- Zn5Se3Te2 [R3m], (11-20) surface, 4.1 Å film: DFT-HSE06 calculated direct gap E_g,dir 3.309 eV
- La3NOS2 [C2/m], (110) surface, 7.8 Å film: N12 calculated direct gap E_g,dir 2.127 eV
- (112̄0) strontium hexafluorogermanate surface [No. 166], film 7.1 angstroms in thickness: BEEF-vdW calculated direct gap E_g,dir 6.136 eV
- (101̄1) potassium niobate surface [No. 148], film 9.1 angstroms in thickness: HSEsol calculated direct gap E_g,dir 5.474 eV